| Compound | Case | Functional | Remark | Result |
|---|---|---|---|---|
| OH-terminated α-cristobalite SiO2(101) bearing 4.9 single Si–OH groups per square nanometer | O atom (in Cl3H2Hf2O3; bonded to H and Hf; accepting an H bond from O) of the adsorbed product of the step Hf-O-H* + HfCl4 → Hf-O-HfCl3* + HCl (earlier: HfCl4 binds at O-H and loses Cl as HCl, then H2O replaces the grafted group's Cl with OH, releasing HCl (three times)), adsorbed at a surface density of 0.61 × 10¹⁴ per cm² | r²SCAN+rVV10 | the product may have lower forms | bond length d(O-H) 0.96 angstrom; bond length d(O-Hf) 1.96 angstrom; H···A contact length of the accepted hydrogen bond (D = O) 1.90 angstrom; vertical offset Δz from the highest non-H atom of the pre-adsorption surface 1.7 angstrom |
| hydroxylated α-Al2O3(0001) surface with 15.3 bridging OH groups per nm² | surface O atom (bonded to H and 2 Al, and to Al of the adsorbate; 0.1 Å above the adsorbate-free surface's top heavy atom) beside the adsorbed product of the step O-H* + O-AlMeCl* → (O)2AlCl* + CH4 (earlier: AlMe2Cl monomer binds at O-H and loses Me as CH4), adsorbed at a surface density of 0.73 × 10¹⁴ per cm² | r²SCAN+rVV10 | the product may have lower forms | bond length d(O-H) 0.97 angstrom; shortest O–Al bond length 1.90 angstrom; largest bond length d(O–Al) 2.13 angstrom; d(O–Al_ads) 1.84 angstrom |